First-principles data

r2SCAN run on BaPr2Te2F4 in I4/mmm, (110) surface finished: surface energy σ = 0.4 J/m²
r²SCAN+rVV10 run on (100)-oriented PaOs3B surface in Pm-3m finished: surface energy σ = 3.1 J/m²